Calculated properties

Task: estimate the HSE06 result for InGaB2P3Sb [Cm].
Answer: volume 18.2 Å³/atom

Q: What does PBEsol give for CsBeCl3 [Cmc21]?
A: The formation energy is -1.78 eV/atom.